Crystal & Space group & Case & Functional & Result \\
\hline
FePt$_2$Ni & P4/mmm & - & GGA-PBEsol & directionally averaged resistivity–mean free path product 7.988 10⁻¹⁶ Ω m²; basal-plane ρλ 7.691 10⁻¹⁶ Ω m²; c-axis resistivity–mean free path product 8.655 10⁻¹⁶ Ω m² \\
CoCuAl$_2$ & P$\bar{6}$m2 & - & GGA-PBE & directionally averaged resistivity–mean free path product 11.20 10⁻¹⁶ Ω m²; basal-plane ρλ 12.62 10⁻¹⁶ Ω m²; c-axis resistivity–mean free path product 9.135 10⁻¹⁶ Ω m² \\
CdI2-type PdTe$_2$ & - & - & PBE+D3(BJ) & directionally averaged resistivity–mean free path product 12.06 10⁻¹⁶ Ω m²; basal-plane ρλ 11.73 10⁻¹⁶ Ω m²; c-axis resistivity–mean free path product 12.78 10⁻¹⁶ Ω m²; ν$_{VRH}$ 0.309; v$_L$ (polycrystal) 3.702 km/s; polycrystalline shear wave velocity 1.945 km/s \\
NiRhAl2 & P4/mmm & - & GGA-PBEsol & directionally averaged resistivity–mean free path product 11.19 10⁻¹⁶ Ω m²; basal-plane ρλ 11.81 10⁻¹⁶ Ω m²; c-axis resistivity–mean free path product 10.12 10⁻¹⁶ Ω m²; ν$_{VRH}$ 0.304; v$_L$ (polycrystal) 6.521 km/s; polycrystalline shear wave velocity 3.460 km/s \\
HfNbC$_2$ & P4/mmm & in the unit cell of TaNbC$_2$ & GGA-PBE & directionally averaged resistivity–mean free path product 9.710 10⁻¹⁶ Ω m²; basal-plane ρλ 10.26 10⁻¹⁶ Ω m²; c-axis resistivity–mean free path product 8.773 10⁻¹⁶ Ω m²; ν$_{VRH}$ 0.223; v$_L$ (polycrystal) 7.713 km/s; polycrystalline shear wave velocity 4.607 km/s \\
CoAl & P6$_3$/mmc & - & GGA-PBEsol & directionally averaged resistivity–mean free path product 7.594 10⁻¹⁶ Ω m²; basal-plane ρλ 9.892 10⁻¹⁶ Ω m²; c-axis resistivity–mean free path product 5.185 10⁻¹⁶ Ω m² \\
Co$_2$CuAl$_2$ & R3m & in the unit cell of Ag$_2$CuAl$_2$ & GGA-PBEsol & directionally averaged resistivity–mean free path product 9.433 10⁻¹⁶ Ω m²; basal-plane ρλ 8.482 10⁻¹⁶ Ω m²; c-axis resistivity–mean free path product 12.16 10⁻¹⁶ Ω m² \\
FeCo2Pt & P-6m2 & - & GGA-PBEsol & directionally averaged resistivity–mean free path product 8.231 10⁻¹⁶ Ω m²; basal-plane ρλ 7.045 10⁻¹⁶ Ω m²; c-axis resistivity–mean free path product 12.41 10⁻¹⁶ Ω m² \\